Computed values

| Formula | Symmetry | Case | Theory | Remark | Result |
|---|---|---|---|---|---|
| rock-salt PbSe | - | n-type carriers | r2SCAN + spin-orbit coupling | The undoped crystal's own electrons and holes change the coefficient by 10 μV/K or more up to 10¹⁸ per cm³ at 300 K, up to 10¹⁹ at 600 K and up to 10¹⁹ at 900 K, and the second set's often at heavier doping and lower temperature too. Those values hang on the gap, and on giving electrons and holes the same relaxation time. r2SCAN usually makes a gap too narrow. HSE06 gives these bands a gap of 0.14 eV | (S²σ/τ)_max at room temperature subject to abs(S) ≥ 100 μV/K 3.4 ×10¹⁰ W/(m K² s); (S²σ/τ)_max at T = 600 K subject to abs(S) ≥ 100 μV/K 16 ×10¹⁰ W/(m K² s); (S²σ/τ)_max at T = 900 K subject to abs(S) ≥ 100 μV/K 46 ×10¹⁰ W/(m K² s) |
| Nb4GaSnC2 | P-6m2 | - | PBEsol + spin-orbit coupling | - | electron–phonon coupling constant λ 0.48; relative contribution of the three lowest phonon branches to λ 15 %; superconducting transition temperature 1.3 K; Tc (anisotropic) 1.6 K; McMillan superconducting critical temperature 1.6 K; Tc^AD 1.6 K |
| tetragonal Co2HfSi2 | I4/mmm | - | DFT-r2SCAN | - | average on-site harmonic force constant for hafnium 127 N/m; average on-site harmonic force constant for cobalt 258 N/m; average on-site harmonic force constant for silicon 261 N/m |
| orthorhombic Pd5Mn3 | Cmmm | - | DFT-r2SCAN | without LO-TO splitting | top zone-centre optical mode 225 cm^-1 |
| cubic InSc2S4 | Fd-3m | - | DFT-r2SCAN | - | shortest In–S bond length 2.54 Å; shortest Sc–S bond length 2.60 Å |
| orthorhombic BeSiAsP | I212121 | - | DFT-HSE06 | - | high-frequency relative permittivity 8.82; refractive index 2.97; Δn 0.020; reflectance R (hν < Eg) 0.246; αe 12.3 Å³ per formula unit |
| monoclinic MnCo2Se4 | C2/m | T/K = 600 | DFT-r2SCAN | - | frequency below which phonons contribute 50% of κL 66 cm^-1; frequency below which phonons contribute 90% of κL 139 cm^-1 |
| orthorhombic SrGeOSe2 | P212121 | - | DFT-r2SCAN | - | linear strain along a (%) per 1% increase in volume 0.47; per cent change in b-axis length for a unit-cell volume change of 1 per cent 0.19; percent c-axis strain at 1% volumetric strain 0.34 |
| monoclinic BaNa2Si2O6 | P21 | - | DFT-r2SCAN | - | shortest Si–O bond length 1.60 Å; shortest Na–O bond length 2.27 Å; shortest Ba–O bond length 2.68 Å |
| Sr2ZrO4 | Pbam | - | DFT-r2SCAN | - | ω_max 631 cm^-1; phonon band center 293 cm^-1; Debye temperature θD from the average phonon frequency 563 K; max. phononic bandgap width 0 cm^-1; vibrational energy at 0 K 54.6 meV atom⁻¹; specific heat at constant volume at 298 K 0.438 J/g·K |
| Ba2InO3F | P4/nmm | - | DFT-r2SCAN | - | specific heat at constant volume at 298 K 0.338 J/g·K |
| beta-SnSe | - | mobile holes (h⁺) | HSE06 + spin-orbit coupling | - | Seebeck coefficient S at room temperature and doping concentration 1e+18 cm⁻³ 310 μV/K; Seebeck coefficient S at room temperature and doping concentration 1e+19 cm⁻³ 148 μV/K; Seebeck coefficient S at room temperature and doping concentration 1e+20 cm⁻³ 78 μV/K; Seebeck coefficient S at room temperature and doping concentration 1e+21 cm⁻³ 23 μV/K |